Calculated properties

## the reaction Mo((CH3)3CN)2(N(CH3)2)2* → Mo((CH3)3CN)(N(CH3)2)2* + (CH3)3CN* on Mo(321) precovered with 5.4 Al per nm², 1.67 nm² cell
harmonic transition-state theory on r2SCAN+rVV10//rev-vdW-DF2 results
remark: the same calculation in rev-vdW-DF2 missed its lab check on clean surfaces' barriers; may be too fast, as any rise to the separated fragments isn't counted
log10 of the forward rate constant in s⁻¹ at 200 °C: 11.9
log10 of the forward rate constant in s⁻¹ at 300 °C: 12.3
log10 of the forward rate constant in s⁻¹ at 400 °C: 12.6
base-10 logarithm of the reactive sticking coefficient at 300 °C: 0.0

## the reaction H2O2* → 2 OH* on Ir(111) precovered with 9.7 O per nm², 1.03 nm² cell
harmonic transition-state theory on optB88-vdW//rev-vdW-DF2 results
remark: the same calculation in rev-vdW-DF2 missed its lab check on clean surfaces' barriers; the layer rearranges into a higher form than its reference, and a lower one may exist; a structure isn't fully relaxed; the search may have missed a lower arrangement of the layer
log10 of the forward rate constant in s⁻¹ at 200 °C: 11.5
log10 of the forward rate constant in s⁻¹ at 300 °C: 11.7
log10 of the forward rate constant in s⁻¹ at 400 °C: 11.9
log10 of the backward rate constant in site⁻¹ s⁻¹ at 300 °C and unit coverages: -3.6

## CH3CH2OH(ads) → CH2CH2OH(ads) + H(ads) on Ru(0001) at a PF3 precoverage of 2.9 nm⁻², 1.02 nm² cell
harmonic transition-state theory on RPBE//rev-vdW-DF2 results
log10 of the forward rate constant in s⁻¹ at 200 °C: 3.3
log10 of the forward rate constant in s⁻¹ at 300 °C: 4.9
log10 of the forward rate constant in s⁻¹ at 400 °C: 6.0
log10 of the backward rate constant in site⁻¹ s⁻¹ at 300 °C and unit coverages: 7.1

## surface reaction CHCHCHCHCHCH* + O* ⟶ CHCHCHCCHCH* + OH* on the Rh(100) slab
harmonic transition-state theory on RPBE//rev-vdW-DF2 results
log10 of the forward rate constant in site⁻¹ s⁻¹ at 200 °C and unit coverages: -3.7
log10 of the forward rate constant in site⁻¹ s⁻¹ at 300 °C and unit coverages: -0.9
log10 of the forward rate constant in site⁻¹ s⁻¹ at 400 °C and unit coverages: 1.1
log10 of the backward rate constant in site⁻¹ s⁻¹ at 300 °C and unit coverages: -2.2